formula & space group & functional & result \\
\hline
YSc$_{5}$Rh$_{6}$ & Cmmm & r²SCAN & second-order elastic constant C$_{44}$ 52.0 GPa; second-order elastic constant C$_{55}$ 52.6 GPa; second-order elastic constant C$_{66}$ 59.6 GPa \\
Ba2Ag4Zn3In & P-4m2 & r²SCAN & second-order elastic constant C$_{11}$ 74.7 GPa; second-order elastic constant C$_{12}$ 29.4 GPa; second-order elastic constant C$_{13}$ 47.0 GPa; second-order elastic constant C$_{33}$ 60.3 GPa; second-order elastic constant C$_{44}$ 18.5 GPa; second-order elastic constant C$_{66}$ 3.0 GPa \\
Zr$_{3}$PdPt$_{2}$ZnIn$_{2}$ & Amm2 & r²SCAN & second-order elastic constant C$_{11}$ 183 GPa; second-order elastic constant C$_{12}$ 105 GPa; second-order elastic constant C$_{13}$ 118 GPa; second-order elastic constant C$_{22}$ 235 GPa; second-order elastic constant C$_{23}$ 106 GPa; second-order elastic constant C$_{33}$ 241 GPa \\
C$_{7}$H$_{5}$CdN$_{3}$S$_{2}$ & P2$_{1}$/c & r2SCAN+rVV10 & second-order elastic constant C$_{11}$ 45.4 GPa; second-order elastic constant C$_{12}$ 11.1 GPa; second-order elastic constant C$_{13}$ 13.0 GPa; second-order elastic constant C$_{22}$ 24.3 GPa; second-order elastic constant C$_{23}$ 10.2 GPa; second-order elastic constant C$_{33}$ 16.7 GPa \\
Sr$_{3}$Pt$_{2}$Ga$_{4}$ & C2/m & r²SCAN & second-order elastic constant C$_{46}$ -7.0 GPa \\
orpiment (arsenic(III) sulfide) & P2$_{1}$/c & r2SCAN+rVV10 & second-order elastic constant C$_{46}$ 1.9 GPa \\
Ca$_{2}$TiNbO$_{6}$ & P2$_{1}$/m & r2SCAN+U & second-order elastic constant C$_{46}$ 4.4 GPa \\
C4H4BrCsN2O3 & P21/c & r2SCAN+rVV10 & second-order elastic constant C$_{46}$ -1.7 GPa \\
Y$_{6}$GeTe$_{3}$Se$_{2}$ & C2/m & r2SCAN+rVV10 & second-order elastic constant C$_{11}$ 126 GPa; second-order elastic constant C$_{12}$ 36.1 GPa; second-order elastic constant C$_{13}$ 52.6 GPa; second-order elastic constant C$_{22}$ 126 GPa; second-order elastic constant C$_{23}$ 52.4 GPa; second-order elastic constant C$_{33}$ 113 GPa \\
C$_{5}$H$_{11}$Cl$_{2}$N$_{3}$ & P2$_{1}$ & r2SCAN+rVV10 & second-order elastic constant C$_{11}$ 25.6 GPa; second-order elastic constant C$_{12}$ 16.0 GPa; second-order elastic constant C$_{13}$ 16.1 GPa; second-order elastic constant C$_{22}$ 22.6 GPa; second-order elastic constant C$_{23}$ 10.6 GPa; second-order elastic constant C$_{33}$ 25.8 GPa \\
La$_{3}$Pt$_{4}$As$_{2}$ & C2/m & r²SCAN & second-order elastic constant C$_{44}$ 33.9 GPa; second-order elastic constant C$_{55}$ 56.3 GPa; second-order elastic constant C$_{66}$ 33.8 GPa; second-order elastic constant C$_{15}$ -9.5 GPa; second-order elastic constant C$_{25}$ -34.3 GPa; second-order elastic constant C$_{35}$ -13.3 GPa \\
La$_{3}$Cu$_{2}$Ga$_{4}$ & Cm & r²SCAN & second-order elastic constant C$_{11}$ 106 GPa; second-order elastic constant C$_{12}$ 48.4 GPa; second-order elastic constant C$_{13}$ 19.8 GPa; second-order elastic constant C$_{22}$ 134 GPa; second-order elastic constant C$_{23}$ 39.8 GPa; second-order elastic constant C$_{33}$ 95.4 GPa \\